Simulation summary

Calculations on BCo2 (I4/mcm) with r2SCAN+rVV10 yield an elongation of the equilibrium shape of 1.02, a flatness of the equilibrium shape of 1, a mean surface energy of the equilibrium shape of 3.03 J/m², a formation energy of a 5 nm particle of 0.009 eV per atom and a sphericity of the equilibrium shape of 0.95.